Calculated properties

amorphous Al2O3 with 7.2 OH per nm², reaction O-[C5H15N2Si]* + MoO2Cl2 → O-MoOCl2(O[C5H15N2Si])* at a full inhibitor layer of tris(dimethylamino)(methyl)silane (bound by SiMe(NMe2)3 + H* → SiC5H15N2* + C2H7N; 1.8 per nm²), 1.11 nm² cell, gas at 10 Pa; transition-state theory on HSE06-D3(BJ)//r²SCAN+rVV10 (remark: not checked against measurements; one patch of a glass that a learned potential made; other bonds change too; the product can fall back, so it assumes a further step that takes 1 s; the slab has a lower form; with estimated vibrations); common logarithm of the net per-site reaction rate in s⁻¹ at 250 °C, competition from other reactions ignored -6.7; common logarithm of the net per-site reaction rate in s⁻¹ at 400 °C, competition from other reactions ignored -8.4; common logarithm of the net per-site reaction rate in s⁻¹ at 550 °C, competition from other reactions ignored -9.4
wurtzite AlN doped with 8.33% Y on the cation sites, (0001) film, -3% epitaxial strain, one Al44Y4N48 SQS supercell; PBEsol (remark: the same calculation in r2SCAN+rVV10 missed its lab check); ε∞ (E ⊥ c) 4.82; out-of-plane optical dielectric constant (parallel to c) 5.07
SiO2/4H-SiC (polar faces), C atom (bonded to 1 H at 1.08 Å and 3 Si at 1.86 to 1.87 Å; bonded to the added H; 0.8 Å into the 4H-SiC from the interface at the C face (000-1) of 4H-SiC) at interstitial H (charge 0; spin moment 1 μB; 0.3 Å into the amorphous SiO2 from the interface at the C face (000-1) of 4H-SiC) in a stack; HSE06 ΔSCF (remark: atoms' shifts narrowly missed their lab check; one small model of the interface; the mean of any spin-split line); C 1s binding energy shift with respect to the average in the interior of defect-free 4H-SiC 0.02 eV
ZrN (Fm-3m, No. 225), Li in solid solution, chemical-potential range limited by precipitation of the pure elements or by vacancies forming spontaneously, without other compounds as competing phases; PBEsol on r²SCAN geometries (remark: not checked against measurements); Q_int (equilibrium, Zr-rich, from the most stable site) 4.39 eV; Q_int (equilibrium, N-rich, from the most stable site) 7.37 eV
anatase (TiO2), F_O-V_Ti, ground-state configuration in each charge state; HSE06 (remark: not checked against measurements); defect relaxation volume in charge state -3 at E_F = E_VBM 3.4 Å^3; charge-state -3 relaxation volume, Fermi level pinned to the conduction band edge 4.1 Å^3; rate of change of the formation energy with equibiaxial tensile strain in (001), charge -3, Fermi level at the top of the valence band -301 meV/%; strain derivative of the defect formation energy for uniaxial stress along [100] (tensile strain positive), charge state -3, E_F at the VBM, minimum over defect orientations -125 meV/%; maximum strain derivative of the defect formation energy over orientations, uniaxial tension along [100], charge state -3, Fermi level at the VBM -113 meV/%
AlN, point defect O_i; DD-RSH-CAM (remark: a lower state may be missing; a charge may not be stable; this method missed its lab check); E(+2/+1) - E_VBM 0.25 eV; E_CBM - E(+2/+1) 6.14 eV
amorphous InGaZnO4, In atom (neighbours O at 2.05, 2.14, 2.15 and 2.44 Å; H at 1.81 Å; nearest metal Zn at 3.11 Å; 1.81 Å from the defect) at an O vacancy holding one H (charge 0; as H on metal; the missing O was bonded to 2 In and 1 Zn; nearest metals In at 1.9 Å, In at 2.2 Å, Zn at 2.4 Å, Ga at 3.4 Å and Ga at 3.6 Å); LAK on r²SCAN geometries (remark: a learned potential made the glass; it may ionize in a larger cell; this form is never the stable one in HSE06); s-projected atomic spin population (PAW sphere) 0.045 electrons; l = 1 projected spin population in the atom's PAW augmentation sphere 0.038 electrons; d-orbital spin population in the atom's PAW sphere 0.001 electrons
monoclinic (P21/c) Hf0.5Zr0.5O2 with Sb on 6.25% of the cation sites and compensating vacancies on 1.56% of the O sites, stress-free, one quasi-random Hf15Zr15Sb2O63 cell; r²SCAN+rVV10 (remark: not checked against measurements); smallest of the three pseudocubic lattice parameters 5.118 angstrom; intermediate edge length of the pseudocubic cell 5.232 angstrom; largest pseudocubic lattice parameter 5.284 angstrom
neutral Ag atom interacting with a neutral Tl atom in vacuum, lowest-energy electronic solution found; scalar-relativistic r²SCAN; highest occupied orbital eigenvalue ε_H at 1.5 Å -4.03 eV; highest occupied orbital eigenvalue ε_H at 1.6 Å -3.82 eV; highest occupied orbital eigenvalue ε_H at 1.8 Å -4.14 eV; highest occupied orbital eigenvalue ε_H at 2 Å -4.27 eV; highest occupied orbital eigenvalue ε_H at 2.2 Å -4.32 eV; highest occupied orbital eigenvalue ε_H at 2.4 Å -4.32 eV
gaseous TeMe, name: methyltellurium; ωB97M-V without VV10//ωB97X-D3(BJ); dipole moment μ 1.21 D
hydrogen-terminated Si(001)-2×1 surface, in-plane strain +3.0% (positive = tensile), reaction Ge (second layer) + Si (top layer) → Ge (top layer) + Si (second layer) (direct exchange between the top two layers; the two bonded atoms swap places directly, with no adatom or vacancy to help), in-plane supercell area 2.51 nm²; r²SCAN+rVV10; ΔE_ZPE of activation -0.14 eV; zero-point vibrational contribution to the energy of reaction -0.01 eV
hydrolysis of the Si–O bond of SiF3-OGe(OH)3 (a cluster model of SiGe oxide) in aqueous solution, 3 additional explicit water molecules, pure water, associative mechanism; LC-ωPBE-D3(BJ)/SMD//B3LYP-D4 (remark: this method missed its lab check); Gibbs free energy change for forming the third intermediate (adduct) from the isolated reactants at 25 °C 17.3 kJ/mol; ΔG(isolated reactants → Si–O cleavage TS4) at 25 °C 31.1 kJ/mol; ΔG(separated reactants → product complex) at 25 °C 11.7 kJ/mol